First-principles data

crystal  space group  functional  remark  energy of mixing from CsBeCl3 and CsBeBr3 in the Cmc21 structure [meV/atom]
Cs2Be2Br5Cl  Cm, No. 8  PBEsol+D3(BJ)  doubtful: it includes the strain energy of another functional's geometry  1.485